DFT results

formula, space group, theory, energy of formation [eV per atom]
MgTiZn4, Pmmm, r2SCAN, -0.18
NiRhGe2, Pmn21, r2SCAN, -0.41
AsCoNi14, Amm2, r2SCAN, 0.00
CaZnOS, Pca21, r2SCAN, -2.05
CoMnTe6, R-3, r2SCAN, -0.07
In6Pd4Sr, I-42m, r2SCAN, -0.58
Rb2S4TmY, P2/m, r2SCAN+rVV10, -2.18
In3Ni7, C2/m, r2SCAN, -0.04
Ir3Mg2NiSi4, P-4m2, r2SCAN, -0.66
Co3Mg2P, P63/mmc, r2SCAN, -0.27
K2Mn3F8, C2/m, r2SCAN+U, -2.97
Y2NiRu, Amm2, r2SCAN, -0.32
CuGeSiTi, P4/nmm, r2SCAN, -0.39
GaLaRh, Pnma, r2SCAN, -0.88
Ag2AuCl8Ir, P-1, r2SCAN+rVV10, -0.63
Cu3YZr, Cmcm, r2SCAN, -0.18
Ba2BiS6U, C2/m, r2SCAN+rVV10, -1.71
FeMn4V5, P4/mmm, r2SCAN, -0.20
GaMnPt5, P4/mmm, r2SCAN, -0.47
F6KTl3, P21/c, r2SCAN, -2.21
Ba2IrRh3Sb4, P-4m2, r2SCAN, -0.72
AgI12Mn5, C2/m, r2SCAN+U+rVV10, -0.72
NiPS, Pca21, r2SCAN, -0.43
CaSn2Zn2, P4/nmm, r2SCAN, -0.31
Ba3CeP6Th2, C2/m, r2SCAN+rVV10, -1.54
Ba2Ga3Zn2, C2/m, r2SCAN, -0.38
Bi5CoFe4O15, P1, r2SCAN+U, -1.47
Zr5MoZn4, P4/mmm, r2SCAN, -0.27
Au6BaPd6, Immm, r2SCAN, -0.25
Ni9CuZn2, P4/mmm, r2SCAN, -0.05
Cl5MgRb3, I4/mcm, r2SCAN+rVV10, -2.28
Mo2O8PmTl, P4/nnc, r2SCAN, -2.44